Calculated properties

DFT-r2SCAN gives Si interstitial defect near the interface between SiO2 and the underlying Si3N4 (6.6 Å deep into amorphous Si3N4 (interface 2), Q = +4 bonded to 4 N, Q = -2 bonded to 1 H + 2 N + 1 Si) (remark: one site in one model; a metastable level in HSE06; the glass itself may hold the carrier; includes a wider rearrangement of the stack; the defect moves or rebonds away from this site; not converged with the cell's size; its depth differs with its charge; the same calculation in HSE06 missed its lab check) an Et − Ev (0/-1), a-Si3N4 of 2.72 eV.